Calculated properties

formula, symmetry, method, remark, mixing enthalpy with respect to C2/m Cu5Sn and C2/m Au5Sn [meV/atom]
Au3 Cu2 Sn1, C2/m, WC, doubtful: it includes the strain energy of another functional's geometry, -11.15